Computed values

free-standing ZrO₂ slab (parent phase: antipolar orthorhombic Pbca, orientation: (201), cation layers: 8), indices for (a, b, c) = (10.1, 5.3, 5.1) Å, 6 H₂O(ads) per 75 Å² on each side
functional: LDA on r2SCAN+rVV10 geometries
remark: not checked against measurements; some molecules are loosely bound and turn easily; sensitive to the arrangement of H
magnitude of the vacuum potential step across the slab: 0.00 eV

unsupported orthorhombic TiO₂(110) film (α-PbO₂ type, Pbcn, 4 cation layers), indices for (a, b, c) = (4.5, 5.5, 4.9) Å, 2 HF(ads) per 35 Å² on each side
functional: LDA on r2SCAN+rVV10 geometries
remark: not checked against measurements; sensitive to the arrangement of H
magnitude of the vacuum potential step across the slab: 0.00 eV

unsupported (1̄11) nanosheet comprising 6 cationic layers of m-Hf₀.₅Zr₀.₅O₂ (P21/c), alternating Hf/Zr layers, coverage of 2 H₂O per 44 Å² surface cell on each side
functional: r2SCAN on r2SCAN+rVV10 geometries
remark: not checked against measurements; sensitive to the arrangement of H
magnitude of the vacuum potential step across the slab: 0.04 eV

cubic ZnO (100) slab model (rock salt, Fm-3m, 8 cation layers, no substrate), 2 adsorbed H₂O per face in a 2×2 cell (36 Å²)
functional: LDA on r2SCAN+rVV10 geometries
remark: not checked against measurements; sensitive to the arrangement of H
magnitude of the vacuum potential step across the slab: 0.01 eV

T-phase (P42/nmc) HfO₂ (110) film with 6 layers of metal ions and vacuum on both sides, indices for (a, b, c) = (3.6, 3.6, 5.2) Å, 2 NH₃(ads) per 26 Å² on each side
functional: HSE06 on r2SCAN+rVV10 geometries
remark: not checked against measurements; it may have no barrier to the lower form; sensitive to the arrangement of H; only metastable
magnitude of the vacuum potential step across the slab: 0.02 eV

a free-standing (010) film of 10 cation layers cut from β (C2/m) Ga2O3, indexed on a 12.2 × 3.0 × 5.8 Å cell, with 3 NH3 taken up on each face per 69 Å² cell
functional: LDA on r2SCAN+rVV10 geometries
remark: not checked against measurements; sensitive to the arrangement of H
magnitude of the vacuum potential step across the slab: 0.00 eV

unsupported (101̄0) film of hexagonal (P-3m1) La₂O₃, 4 cation layers thick, planes indexed in a 3.9 × 3.9 × 6.1 Å lattice, (2×1) surface mesh, loading of 2 H₂O/48 Å² on each face
functional: LDA on r2SCAN+rVV10 geometries
remark: not checked against measurements; sensitive to the arrangement of H
magnitude of the vacuum potential step across the slab: 0.27 eV

a free-standing (010) film of 10 cation layers cut from θ (C2/m) Al2O3, indexed on a 11.8 × 2.9 × 5.6 Å cell, with 6 H2O taken up on each face per 64 Å² cell
functional: LDA on r2SCAN+rVV10 geometries
remark: not checked against measurements; sensitive to the arrangement of H
magnitude of the vacuum potential step across the slab: 0.00 eV

a free-standing (101) film of 6 cation layers cut from rutile (P42/mnm) GeO2, 2×1 cell, with 2 HF taken up on each face per 46 Å² cell
functional: r2SCAN on r2SCAN+rVV10 geometries
remark: not checked against measurements; sensitive to the arrangement of H
magnitude of the vacuum potential step across the slab: 0.00 eV